Computed values

Task: estimate the r2SCAN result for the Ba-Sr-In-Al compound Ba2Sr3InAl5 (space group P-6m2, #187).
Answer: rigidity modulus 17.0 GPa, modulus of elasticity in tension 43.1 GPa, ν 0.27, mass density 3.83 g cm⁻³, bulk modulus under hydrostatic loading 30.9 GPa and universal elastic anisotropy index 0.51

Task: estimate the r2SCAN result for Ta5RuRh4 (space group P4/mmm).
Answer: rigidity modulus 77.0 GPa, modulus of elasticity in tension 210 GPa, ν 0.36, mass density 15 g cm⁻³, bulk modulus under hydrostatic loading 257 GPa and universal elastic anisotropy index 0.84

Task: estimate the r²SCAN+rVV10 result for 2H-CrSe2.
Answer: energy above the convex hull 153 meV atom⁻¹, atomisation energy per atom 3.59 eV/atom and mass density 5.72 g cm⁻³

Q: What does r²SCAN shifted to the HSE06 gap give for Dy3Si3O10F (space group P21/c, #14)?
A: The refractive index along the b axis at 589 nm is 1.72, the refractive index n at 5° from [100] (λ = 589 nm) is 1.74 and the 589 nm index of refraction with vibration direction nearly normal to (001) is 1.75.

Task: estimate the r2SCAN result for TmPd2Ge (thulium palladium germanide) (space group Pnma, #62).
Answer: small-sphere absorption in water over the 400–700 nm range 16 μm²/μm³ and small-sphere absorption in water over the 700–1350 nm range 4.9 μm²/μm³

Task: estimate the r2SCAN result for orthorhombic-I ZrO2.
Answer: C11 379 GPa, C12 187 GPa, C13 168 GPa, C22 286 GPa, C23 94.7 GPa and C33 365 GPa

Task: estimate the r2SCAN result for the V-Pd-In compound V2Pd9In (space group P4/mmm, #123).
Answer: density of states at the Fermi level 0.53 per eV per atom

Task: estimate the r2SCAN result for the Sc-Ru-Pd compound Sc6RuPd (space group I4/mmm, #139).
Answer: wavelength of the dip in R(λ) 540 nm and reflectance R(λ_dip) 41 %

Q: What does r2SCAN give for the Mg-Pd-Ga compound MgPd3Ga (space group Cmcm, #63)?
A: The magnitude of C_Q(Ga) is 4.73 MHz and the position of the highest-frequency peak in the gallium NQR spectrum is 2.43 MHz.

Task: estimate the r2SCAN result for the Pd-Cu compound Pd3Cu13 (space group Amm2, #38).
Answer: Pd 4d orbital occupancy per atom 9.5, Pd 4d-band center vs. E_F (occupied states) -3.08 eV, Cu 3d orbital occupancy per atom 9.8 and Cu 3d-band center vs. E_F (occupied states) -2.73 eV

Q: What does r2SCAN give for GeOSe (space group Cc, #9)?
A: The Ge 4s orbital occupancy per atom is 0.9, the occupied Ge 4s band center relative to the valence band maximum is -8.82 eV, the Ge 4p orbital occupancy per atom is 1.3, the occupied Ge 4p band center relative to the valence band maximum is -4.42 eV, the O 2p orbital occupancy per atom is 5.0 and the occupied O 2p band center relative to the valence band maximum is -3.93 eV.

Task: estimate the r2SCAN result for Mn2AsTe (space group P-6m2, #187).
Answer: magnetic moment 0.0 μB/atom